DFT results

La2Rh4Ge3P (P-4m2) by r²SCAN → n(La 5d) per atom summed over filled states 2.1, mean energy of the filled lanthanum 5d states measured from the Fermi level -2.84 eV, n(La 4f) per atom summed over filled states 0.2, mean energy of the filled lanthanum 4f states measured from the Fermi level -1.97 eV, n(Rh 4d) per atom summed over filled states 8.3, mean energy of the filled rhodium 4d states measured from the Fermi level -2.88 eV
triclinic C12H23PSe (P-1) by r2SCAN+rVV10 → valence-band separation E_v1 − E_v2 0.03 eV
C9H11N3O2 (Cc) by r2SCAN+rVV10 → single-crystal elastic constant C44 8.8 GPa, single-crystal elastic constant C55 7.5 GPa, single-crystal elastic constant C66 5.6 GPa, single-crystal elastic constant C15 -0.2 GPa, single-crystal elastic constant C25 -1.8 GPa, single-crystal elastic constant C35 -2.9 GPa
tetragonal Ti5NbFe4 (P4/mmm) by r²SCAN → small-sphere absorption in water over the 400–700 nm range 7.7 μm²/μm³, small-sphere absorption in water over the 700–1350 nm range 3.3 μm²/μm³
MnTi2O4 (I41/a) by HSE → calculated lowest direct bandgap 1.69 eV
RhVO4 (I41md) by r²SCAN → electron eff. mass (ab plane) 1.7 m₀, electron effective mass along [001] 1.9 m₀
tetragonal Zr2TeSe (P4mm) by r²SCAN → unscreened Drude plasma energy 2.01 eV, lowest unscreened intraband plasma energy over electric-field directions 0.73 eV, lowest volume plasmon energy E_p 18.59 eV, solar energy absorption of an opaque layer 52 %, luminous transmittance T_lum for a 10 nm thin film 29 %, hyperbolic bandwidth 0.00 eV
rhombohedral Na3Li3ZnF8 (R-3m) by r²SCAN → shortest Zn–F bond length 2.02 Å, shortest Li–F bond length 2.08 Å, shortest Na–F bond length 2.26 Å
tetragonal Tb2Ni2In (P4/mbm) by r²SCAN → orbital-resolved DOS at E_F for Tb 5d (eV⁻¹ per Tb atom) 0.55, orbital-resolved DOS at E_F for Ni 3d (eV⁻¹ per Ni atom) 0.41, orbital-resolved DOS at E_F for In 5s (eV⁻¹ per In atom) 0.033, orbital-resolved DOS at E_F for In 5p (eV⁻¹ per In atom) 0.60
orthorhombic C12H8Br2O (Ccc2) by r2SCAN+rVV10 shifted to the HSE06 gap → refractive index n along [100] at λ = 589 nm 1.65, index of refraction for b-polarized light (589 nm) 2.09, real part of the refractive index for E ∥ c at 589 nm 1.87
triclinic C16H11N3O2 (P-1) by r2SCAN+rVV10 → valence-band separation E_v1 − E_v2 0.03 eV
trigonal Sc2Mg3Cu4 (P-3m1) by r²SCAN → Im ε_inter at ħω = 3 eV 9.1, Im ε_inter at ħω = 5 eV 8.1
L10 VIr (P4/mmm) by r²SCAN → orbital-resolved DOS at E_F for V 3d (eV⁻¹ per V atom) 1.03, orbital-resolved DOS at E_F for Ir 5d (eV⁻¹ per Ir atom) 0.38
tetragonal Ca2LaAg2 (P4/mbm) by r²SCAN (remark: metallic, and in good metals electrons carry most of the heat) → ratio of bulk modulus to shear modulus 2.35, longitudinal sound velocity 3.49 km/s, transverse wave speed c_T 1.82 km/s, mean sound speed 2.04 km/s, Θ_D 197 K, minimum lattice thermal conductivity 0.42 W m-1 K-1
rhombohedral K3NaOsO6 (R-3c) by r2SCAN shifted to the HSE06 gap → ordinary-ray index of refraction at a wavelength of 589 nm 2.30, real part of the refractive index for E ∥ c at 589 nm 2.31
tetragonal La2NiCuBi4 (P-4m2) by r2SCAN+rVV10 → Im ε_inter at ħω = 0.5 eV 61, Im ε_inter at ħω = 0.75 eV 35, Im ε_inter at ħω = 1 eV 18, Im ε_inter at ħω = 1.25 eV 12, Im ε_inter at ħω = 1.5 eV 11, Im ε_inter at ħω = 2 eV 15
tetragonal Ba3Bi2O6 (I4/mmm) by GW (G₀W₀@r2SCAN) → calculated energy gap 1.47 eV
Zr2CuZn3 (Pmm2) by r²SCAN → average volume of zirconium atoms by Bader partitioning 15.4 Å^3, average volume of copper atoms by Bader partitioning 16.9 Å^3, average volume of zinc atoms by Bader partitioning 17.4 Å^3
rhombohedral Tb7PtI12 (R-3) by HSE (remark: 4f levels left out) → calculated lowest direct bandgap 0.57 eV, calculated electronic band gap E_g with SOC included 0.44 eV
AlSe2 (C2/m) by HSE → calculated lowest direct bandgap 1.81 eV, calculated electronic band gap E_g with SOC included 1.69 eV
orthorhombic CuAg5Au2 (Pbam) by r²SCAN → shortest Cu–Au bond length 2.66 Å, shortest Cu–Ag bond length 2.72 Å, Ag–Ag nearest-neighbor distance 2.83 Å
CsRbLi4Sb2 (Pmm2) by r2SCAN+rVV10 → m_h* (∥ a) 0.21 m₀, b-axis hole effective mass 0.72 m₀, effective mass of holes in the c direction 19 m₀
monoclinic Cs2(O2)Br (C2/m) by r2SCAN+rVV10 → O–O nearest-neighbor distance 1.33 Å, shortest Cs–O bond length 3.05 Å, shortest Cs–Br bond length 3.57 Å
monoclinic Cu2Au8Ga (C2/m) by r²SCAN → resistivity × MFP, worst axis 11.6 ×10⁻¹⁶ Ω m²